DFT results

formula	space group	theory	electrons per atom (filled shells, Sn 5p)	band centre from the Fermi level (filled shells, Sn 5p) [eV]
Sn2In3Sr2	C2/m	r²SCAN	3.2	-2.20